Calculations on a Si dangling bond back-bonded to three C atoms near the interface of SiO₂ on the polar faces of 4H-SiC (model 3) (0.6 Å into the 4H-SiC from interface 1, the Si face, (0001), of 4H-SiC against SiO2, total charge 0, reaction: Si• + H2 → Si-H + H) with HISS (remark: one path at one site in one model; the released atom ends up bonded, not free; the reactants have a lower arrangement; the same calculation in HSE06 missed its lab check) yield an initial-state energy relative to the isolated neutral dangling bond and gas-phase H₂ of 0.21 eV.
With RPBE, we obtain for an N dangling bond (backed by three Ga) near the interface of Si₃N₄ on the polar faces of GaN (1.0 Å into the GaN from interface 2, the N face, (000-1), of GaN against Si3N4, total charge 0, reaction: among the atoms of N• + H2, a step that breaks N-Si and forms N-H and Si-N) (remark: one path at one site in one model; not checked against measurements) an initial-state energy relative to the isolated neutral dangling bond and gas-phase H₂ of 0.12 eV and a ΔE of reaction, isolated reactants to isolated products of 0.82 eV.
Calculations on a Si dangling bond back-bonded to two Si atoms and one O atom near the interface of the HfO₂/nitrided SiO₂/Si(001) stack (0.4 Å into the Si from interface 1, the upper (001) face of Si against SiO2, total charge 0, reaction: Si• + H2 → Si-H + H) with HISS (remark: one path at one site in one model; the released atom ends up bonded, not free; the same calculation in HSE06 missed its lab check) yield an initial-state energy relative to the isolated neutral dangling bond and gas-phase H₂ of 0.08 eV, an energy of the transition state with respect to the neutral dangling bond plus free H₂ of 0.94 eV and a ΔE of reaction, isolated reactants to isolated products of 0.82 eV.
Calculations on a threefold-coordinated Si with two O and one Si neighbours and an unpaired dangling bond, near the SiO₂/Si(001) interface (model 2) (0.9 Å into the amorphous SiO2 from interface 1, total charge 0, reaction: Si• + H2 → Si-H + H) with HSE (remark: one path at one site in one model; an end point may not be fully relaxed; this method missed its lab check) yield an initial-state energy relative to the isolated neutral dangling bond and gas-phase H₂ of 0.00 eV, an energy of the transition state with respect to the neutral dangling bond plus free H₂ of 0.87 eV, a FS energy referenced to the separated reactants, neutral dangling bond and gas-phase H₂ of 0.82 eV and a ΔE of reaction, isolated reactants to isolated products of 0.80 eV.
With r²SCAN, we obtain for a silicon dangling bond with back bonds to two oxygen atoms and one silicon atom near the interface of SiO₂ with Si₀.₇₅Ge₀.₂₅(110) strained to match the silicon lattice (1.4 Å into the amorphous SiO2 from interface 1, total charge 0, reaction: Si• + H2 → Si-H + H) (remark: one path at one site in one model; the released atom ends up bonded, not free; the same calculation in HSE06 missed its lab check) an initial-state energy relative to the isolated neutral dangling bond and gas-phase H₂ of 0.09 eV, an energy of the transition state with respect to the neutral dangling bond plus free H₂ of 0.93 eV, a FS energy referenced to the separated reactants, neutral dangling bond and gas-phase H₂ of 0.08 eV and a ΔE of reaction, isolated reactants to isolated products of 0.85 eV.
Calculations on an N dangling bond (backed by three Ga) near the interface of Si₃N₄ on the polar faces of Al₀.₂₅Ga₀.₇₅N (0.9 Å into the Al0.25Ga0.75N from interface 2, the N face, (000-1), of Al0.25Ga0.75N against Si3N4, total charge 0, reaction: N• + H2 → N-H + H) with HISS (remark: one path at one site in one model; the released atom ends up bonded, not free; the start is hardly a minimum; not checked against measurements) yield an initial-state energy relative to the isolated neutral dangling bond and gas-phase H₂ of 0.74 eV.
Calculations on the •Ge≡Ge3 defect near the GeO₂/Ge(001) interface in model 2 (2.3 Å into the Ge from interface 1, total charge 0, reaction: Ge• + H2 → Ge-H + H) with HSE (remark: one path at one site in one model; the released atom ends up bonded, not free; not checked against measurements) yield an initial-state energy relative to the isolated neutral dangling bond and gas-phase H₂ of 0.14 eV, an energy of the transition state with respect to the neutral dangling bond plus free H₂ of 1.25 eV and a ΔE of reaction, isolated reactants to isolated products of 1.40 eV.
Calculations on a C dangling bond (backed by three C) near the interface of SiO2 on diamond(111) (0.8 Å into the diamond from interface 2, total charge 0, reaction: C• + H2 → C-H + H) with RPBE (remark: one path at one site in one model; not checked against measurements) yield an initial-state energy relative to the isolated neutral dangling bond and gas-phase H₂ of 1.16 eV, an energy of the transition state with respect to the neutral dangling bond plus free H₂ of 1.17 eV, a FS energy referenced to the separated reactants, neutral dangling bond and gas-phase H₂ of 1.00 eV and a ΔE of reaction, isolated reactants to isolated products of 0.32 eV.